DFT results

According to MACE-MPA-0 (machine-learned potential), Te substituting for Bi in CaCdBiF (space group P4/nmm) (1 in 8) has a ΔE_sub of -0.84 eV.

At the PET-OMat-S (machine-learned potential) level, the 2H-LiNbS₂(11-20) surface (6.7-Å-thick slab) shows a surface energy γ of 1.31 J/m2.

According to rev-vdW-DF2, hexagonal SnTe₄W (space group P-6m2, hexagonal) has a D(E) averaged from about 0.4 eV below to about 0.4 eV above E_F of 0.398 states/eV per atom.

At the GGA-PBE level, the (110) surface of SnGeSi (space group C2/m) (7.9 Å film, hydrogen-capped) shows an ionization potential (IP) of 4.98 eV.

At the GGA-PBEsol level, a neutral interstitial fluorine atom in tetragonal Ba₂O₆PbTi (space group P4mm, tetragonal) (30-atom supercell, elemental reference states) (remark: doubtful: it includes the strain energy of another functional's geometry) shows a defect formation energy of -0.77 eV.

At the GGA-PBEsol level, the (11-20) surface of PbSnSSe (space group R3m) (12.6 Å film) shows an average distance from each atom to its closest neighbor of 2.696 Å, a film thickness measured between the outermost atomic centers of 10.50 Å and a shortest interatomic distance of 2.620 Å.

According to r²SCAN, the (110) surface of GeSi3 (space group Cmcm) (19.0 Å film, hydrogen-capped) has an EA of 3.80 eV.

At the LDA level, the rhombohedral ordered Cd₀.₅Zn₀.₅S(11-20) surface (space group R3m, rhombohedral) (6.0-Å-thick slab) shows an ionization potential (IP) of 6.23 eV.

According to PET-OMAD-S (machine-learned potential), ZnCdTe2 (space group P4/mmm) has a mean atomic volume of 25.0 Å3/atom.

According to GGA-PBEsol, a substitutional magnesium impurity at the lithium site in cubic LiH (lithium hydride) (space group Fm-3m, cubic) (on 1 of 27 sublattice sites) has a calculated largest spacing between adjacent energy levels near the Fermi level of 2.772 eV and a calculated occupied-unoccupied gap of 0.000 eV.

At the GGA-PBEsol level, the orthorhombic MnO₄V(100) surface (space group Cmmm, orthorhombic) (12.6-Å-thick slab) shows a surface energy γ of 0.76 J/m2.

At the HSE06 level, a (001) film of HfNi4As2 (about 8 Å thick (on the ordered crystal's own axes)) shows a calculated bandgap energy of 0.00 eV.